Simulation summary

Calculations on the reaction O-H* + MoCp2H2 → O-MoH2(C5H5)* + CpH (with that O pulled off the surface; MoCp2H2 = bis(cyclopentadienyl)dihydridomolybdenum) on Cu2O(100) surface bearing 5.6 bridging OH groups per nm², representing the native oxide of copper (1.43 nm² cell) with rev-vdW-DF2//r2SCAN+rVV10 (remark: not checked against measurements; other bonds change too) yield a ΔE, separated reactants → adsorbed products of 0.18 eV, an E(separated products) − E(separated reactants) of 0.20 eV and a desorption energy E_des of the gas-phase product of 0.02 eV.

With optB88-vdW//rev-vdW-DF2, we obtain for the breakup of surface-bound CNH2 into adsorbed NH2 and a C adatom on the aluminum-terminated (110) face of gamma-phase TiAl (remark: not checked against measurements) an energy of reaction with all species adsorbed separately of -0.81 eV.

With RPBE//rev-vdW-DF2, we obtain for Ru(10-11): Ru(CH3C(CH)C(CH2)CH3)(CO)3* -> Ru(CO)3* + CH3C(CH)C(CH2)CH3* (remark: this method puts whole depositions too far uphill; a ligand is bound by another atom than usual) an energy of reaction with all species adsorbed separately of -0.14 eV.

Calculations on the reaction O-H* + WCl5 → O-WCl4* + HCl at a full inhibitor layer of acetylacetone (enol) (bound by Hacac + OH* → C5H7O2* + H2O; 3.6 per nm²), less one molecule per cell, on a-Al2O3 (7.2 OH/nm²) (1.11 nm² cell) with optB88-vdW//r2SCAN+rVV10 (remark: not checked against measurements; a product has no bond to the surface, and might desorb; a surface atom is drawn up, over an unknown barrier; one patch of a glass that a learned potential made; the slab has a lower form) yield a ΔE, separated reactants → adsorbed products of -2.01 eV and an E(separated products) − E(separated reactants) of -1.57 eV.

With optB88-vdW//rev-vdW-DF2, we obtain for the reaction Rh(EtCp)(chd)* + O* → Rh(cyclo[CH2CHCHCHCHCH])(EtCp)* + OH* on Rh(111) (chd: 1,3-cyclohexadiene) (remark: this method puts whole depositions too far uphill) an energy of reaction with all species adsorbed separately of -1.85 eV.

With r2SCAN+rVV10, we obtain for the reaction [C2F3O2]* + MoO2Cl2 → Cl* + [C2F3O2]MoO2Cl at a full inhibitor layer of CF3COOH (bound by CF3COOH + OH* → C2O2F3* + H2O; 3.4 per nm²), less one molecule per cell, on a-SiO2 (4.1 OH/nm²) (1.45 nm² cell) (remark: not checked against measurements; one patch of a glass that a learned potential made; the slab has a lower form) a ΔE, separated reactants → adsorbed products of 0.03 eV and an E(separated products) − E(separated reactants) of 0.53 eV.

Calculations on the reaction Si-H* + Si(nPr)(OMe)3 → Si-OMe* + SiH(nPr)(OMe)2 (Si(nPr)(OMe)3 = trimethoxy(propyl)silane) on Si(100)-2×1:H, with a single H on every dimer atom (1.18 nm² cell) with r2SCAN+rVV10 (remark: not checked against measurements) yield a ΔE, separated reactants → adsorbed products of -0.08 eV, an E(separated products) − E(separated reactants) of 0.34 eV and a desorption energy E_des of the gas-phase product of 0.42 eV.

With rev-vdW-DF2//r2SCAN+rVV10, we obtain for the reaction MoO2Br2 → MoO2Br2* (between the inhibitors) at a full inhibitor layer of aniline (bound by aniline → C6H6N* + ½ H2; 4.5 per nm²) on clean TiN(100) (1.78 nm² cell) (remark: not checked against measurements) a ΔE, separated reactants → adsorbed products of -1.99 eV.

Calculations on the surface step H2O* + Cl* ⟶ HCl* + OH* on CoSi2(111) terminated by Si with rev-vdW-DF2 (remark: not checked against measurements) yield an energy of reaction with all species adsorbed separately of 0.36 eV.

Calculations on the reaction MoO2Cl2 → MoO2Cl* + Cl* at a full inhibitor layer of butanal (bound by butanal → C4H7O* + ½ H2; 4.0 per nm²), less one molecule per cell, on bare tungsten(110) (1.48 nm² cell) with rev-vdW-DF2//r2SCAN+rVV10 (remark: not checked against measurements) yield a ΔE, separated reactants → adsorbed products of -3.60 eV.

With rev-vdW-DF2, we obtain for the reaction TaHI4* → TaI4* + H* on Al-terminated Al3Ta(110) (remark: this method puts whole depositions too far uphill) an energy of reaction with all species adsorbed separately of 0.18 eV.

Calculations on SiCl3N(C(CH3)(NCH3))(CH3)(a) fragmentation to SiCl2N(C(CH3)(NCH3))(CH3)(a) + Cl(a) on (011)-oriented IrSi with a terminating layer of Si (axes chosen so that b < a < c) with r2SCAN+rVV10//rev-vdW-DF2 (remark: not checked against measurements; a lower, chelated state may have been missed) yield an energy of reaction with all species adsorbed separately of -2.21 eV.

Calculations on splitting of chemisorbed CH3CH2CH2C into adsorbed CH3CH2CHC and a hydrogen adatom on Si-terminated C54-type TiSi2(111) with r2SCAN+rVV10//rev-vdW-DF2 (remark: not checked against measurements) yield an energy of reaction with all species adsorbed separately of 0.11 eV.

With optB88-vdW//rev-vdW-DF2, we obtain for OC(O)CC(O)CF2O* → CF2C(O)CC(O)O* + O* on Cu(111) (remark: not checked against measurements) an energy of reaction with all species adsorbed separately of 1.13 eV.

Calculations on dissociation of adsorbed cyclo[CH(O)CHCHCHCH] into cyclo[CCHCH(O)CHCH]* and H* on Mo(321) with r2SCAN+rVV10//rev-vdW-DF2 (remark: not checked against measurements) yield an energy of reaction with all species adsorbed separately of -0.18 eV.

With rev-vdW-DF2, we obtain for CH2CCHCC(a) → CHCCHCC(a) + H(a) on RhAl(110)-Al/Rh (remark: not checked against measurements) an energy of reaction with all species adsorbed separately of -0.06 eV.

Calculations on the etch step HCl(g) → Cl (on 3 Ti) + H (on 3 Ti) (HCl breaking its H-Cl bond) on bare Ti(0001) (1.19 nm² cell) with RPBE//r2SCAN+rVV10 (remark: not checked against measurements; its electronic state is in doubt; r2SCAN+rVV10's magnetism here may be an artefact) yield an E(product) − E(separated reactants) of -3.34 eV.

With rev-vdW-DF2, we obtain for the reaction AlH(MeCp)* → AlH* + (MeCp)* on Al/Sc-terminated Al3Sc(111) (remark: this method puts whole depositions too far uphill) an energy of reaction with all species adsorbed separately of -0.34 eV.

Calculations on CH3CHCHC* → CH3CCHC* + H* on Co(0001) with r2SCAN+rVV10//rev-vdW-DF2 (remark: not checked against measurements) yield an energy of reaction with all species adsorbed separately of 0.05 eV.

Calculations on the CH2NH2* → CH2* + NH2* reaction on silicon-terminated MnP-type RhSi(011) (axes b < a < c) with optB88-vdW//rev-vdW-DF2 (remark: not checked against measurements) yield an energy of reaction with all species adsorbed separately of -0.47 eV.

With RPBE//rev-vdW-DF2, we obtain for the reaction Al(C2H5)2(Cp)* → Al(C2H5)2* + (Cp)* on Al-terminated θ-CuAl2(001) (remark: this method puts whole depositions too far uphill) an energy of reaction with all species adsorbed separately of -0.74 eV.

With RPBE//rev-vdW-DF2, we obtain for CCHCC* → CHC* + C2* on Al/Co-terminated CoAl(110) (remark: not checked against measurements; the program warned about an electronic state) an energy of reaction with all species adsorbed separately of 0.64 eV.

Calculations on the elementary step IrO(CH2CHCH2)* + * → IrO* + CH2CHCH2* on Ir(211) with r2SCAN+rVV10//rev-vdW-DF2 (remark: this method puts whole depositions too far uphill) yield an energy of reaction with all species adsorbed separately of -1.08 eV.

Calculations on the SiClF3* → SiF3* + Cl* step on the Ni-terminated δ-Ni2Si(100) slab (axes b < a < c) with RPBE//rev-vdW-DF2 (remark: not checked against measurements) yield an energy of reaction with all species adsorbed separately of -0.71 eV.

With r2SCAN+rVV10//rev-vdW-DF2, we obtain for *SiI2OH → *SiIOH + *I on t-MoSi2(112) (tetragonal phase, Si-terminated) (remark: not checked against measurements) an energy of reaction with all species adsorbed separately of -0.34 eV.

Calculations on the reaction Al(C2H5)3Cl* + RuCl(CO)3* → Al(C2H5)2Cl* + Ru(C2H5)Cl(CO)3* on Al-terminated RuAl(100) with rev-vdW-DF2 (remark: this method puts whole depositions too far uphill; a pose with a barely broken bond is lower) yield an energy of reaction with all species adsorbed separately of 0.20 eV.

Calculations on the reaction OH* + PhPO3H2 → C6H6O3P* + H2O (with further changes of bonds; PhPO3H2 = phenylphosphonic acid) on amorphous HfO2 with 6.7 OH per nm² (1.19 nm² cell) with rev-vdW-DF2//r2SCAN+rVV10 (remark: not checked against measurements; one patch of a glass that a learned potential made; other bonds change too) yield an E(separated products) − E(separated reactants) of -2.03 eV.

With RPBE//rev-vdW-DF2, we obtain for the MoO2(NH)(ad) → MoO(OH)N(ad) step on the Mo/N termination of β-Mo2N(001) (remark: this method puts whole depositions too far uphill) an energy of reaction with all species adsorbed separately of 0.31 eV.

Calculations on the reaction Ru(tmm)(CO)3 → Ru(tmm)(CO)2* + CO (Ru(tmm)(CO)3 = tricarbonyl(trimethylenemethane)ruthenium) at a full inhibitor layer of aniline (bound by aniline + OH* → C6H6N* + H2O; 2.7 per nm²) on a-TiO2 (4.1 OH/nm²) (1.46 nm² cell) with rev-vdW-DF2//r2SCAN+rVV10 (remark: not checked against measurements; one patch of a glass that a learned potential made) yield a ΔE, separated reactants → adsorbed products of 0.72 eV and an E(separated products) − E(separated reactants) of 0.72 eV.

With HSE06-D3(BJ)//r2SCAN+rVV10, we obtain for the reaction H* + H* → H2(g) (recombinative desorption) at neighbouring atoms of two dimers in one row (Ge-H and Ge-H) on H-covered Si(001)-2×1, with its top two layers of Ge (2.36 nm² cell) (remark: not checked against measurements) an energy change of reaction, final state = separated products of 1.74 eV, a ΔE(ads. products), pre-desorption reaction energy of 1.71 eV and a desorption energy E_des (gaseous product) of 0.03 eV.

Calculations on the reaction [C2H5O]* + MoO2Cl2 → Cl* + [C2H5O]MoO2Cl at a full inhibitor layer of ethanol (bound by EtOH + OH* → C2H5O* + H2O; 3.4 per nm²), less one molecule per cell, on amorphous WO3 with an OH density of 4.1 nm⁻², as a model of native W oxide (1.46 nm² cell) with rev-vdW-DF2//r2SCAN+rVV10 (remark: not checked against measurements; one patch of a glass that a learned potential made) yield a ΔE, separated reactants → adsorbed products of -0.33 eV and an E(separated products) − E(separated reactants) of 0.31 eV.

With r2SCAN+rVV10, we obtain for the reaction Hf(NMe2)4 → HfC8H24N4(H2)* (in which the surface's O-H bond parts, with what it took from the surface in brackets; Hf(NMe2)4 = tetrakis(dimethylamido)hafnium) at a full inhibitor layer of trimethoxy(propyl)silane (bound by Si(nPr)(OMe)3 + H* → SiC5H13O2* + CH4O; 1.6 per nm²) on amorphous Ta2O5 with 4.7 OH per nm² (1.27 nm² cell) (remark: not checked against measurements; one patch of a glass that a learned potential made; the slab has a lower form) a ΔE, separated reactants → adsorbed products of -1.04 eV.